* In₂ScYN₄(0 1 0) slab [P2₁/m], slab thickness = 6.6 Å: HISS theoretical band gap 1.6 eV
* Pd₉Zr₂Ca [P4/mmm], neutral palladium-site vacancy (V(Pd)) (site 3 of 4), 24-site supercell: r2SCAN meta-GGA density of states within about 0.4 eV of the Fermi level 0.301 states/eV per atom